Calculated properties

DFT (LDA) run on Co5Ta (space group Cmmm, #65), (100) facet, t_film = 5.3 Å (remark: doubtful: it includes the strain energy of another functional's geometry) finished: surface energy σ = 3.69 J/m²
DFT-HSE06 run on AgCl6InK (space group C2, #5), (100) facet, t_film = 13.8 Å (remark: doubtful: it includes the strain energy of another functional's geometry) finished: surface energy σ = 0.06 J/m²
r2SCAN+rVV10 run on LaPbPd (space group P-62m, #189), (10-10) facet, t_film = 20.1 Å finished: surface energy σ = 1.23 J/m²
r2SCAN+SOC run on Sc4Ir3 (space group R-3m), (0001) surface, 7.3 Å film finished: surface energy σ = 1.18 J/m²
DFT-PBEsol run on CaCu6Y2 (space group P6/mmm, #191), (10-10) facet, t_film = 6.3 Å finished: surface energy σ = 1.47 J/m²
BEEF-vdW run on Sr4Zn (space group I4/m, #87), (101) facet, t_film = 3.7 Å (remark: doubtful: it includes the strain energy of another functional's geometry) finished: surface energy σ = 0.46 J/m²
MACE-MPA-0 (machine-learned potential) run on BiClMnS2 (space group Pnma, #62), (010) facet, t_film = 3.8 Å (remark: not the ground state) finished: surface energy σ = 0.20 J/m²
DFT-HSE06 run on CoNb2Si2 (space group C2/m, #12), (010) facet, t_film = 3.7 Å (remark: doubtful: it includes the strain energy of another functional's geometry) finished: surface energy σ = 2.80 J/m²
DFT-PBEsol run on La2NiO6Ti (space group R-3, #148), (11-20) facet, t_film = 8.3 Å (remark: not the ground state) finished: surface energy σ = 1.08 J/m²
DFT-HSE06 run on CuSn2 (space group Pnma, #62), (001) facet, t_film = 17.6 Å (remark: doubtful: it includes the strain energy of another functional's geometry) finished: surface energy σ = 0.42 J/m²
TM run on Rh2O3(II)-type Ga2O3, (010) facet, t_film = 5.0 Å (remark: doubtful: it includes the strain energy of another functional's geometry) finished: surface energy σ = 1.68 J/m²
MACE-MPA-0 (machine-learned potential) run on LaRhNiSi2 (space group I-4m2), (100) surface, 4.1 Å film finished: surface energy σ = 1.30 J/m²
DFT-r2SCAN run on BPt4 (space group R-3m, #166), (0001) facet, t_film = 5.3 Å finished: surface energy σ = 1.31 J/m²
DFT-r2SCAN run on Rb2LaOsO6 (space group Fm-3m), (110) surface, 6.0 Å film finished: surface energy σ = 0.79 J/m²
DFT-HSE06 run on χ-C2Fe5, (001) facet, t_film = 12.2 Å (remark: doubtful: it includes the strain energy of another functional's geometry) finished: surface energy σ = 1.82 J/m²
DFT-HSE06 run on CaCl2-type O2Pt, (110) facet, t_film = 6.4 Å (remark: doubtful: it includes the strain energy of another functional's geometry) finished: surface energy σ = 1.56 J/m²